DFT results

Q: What does DFT (PBEsol) give for Rh solute at the (10-12)[1-210] symmetrical tilt grain boundary in hcp Ru (one segregated atom for every 0.69 nm² of boundary) (remark: the same calculation in r2SCAN missed its lab check)?
A: The impurity segregation energy from substitutional solution in bulk ruthenium, energetically most favourable site (negative if bound) is -0.08 eV.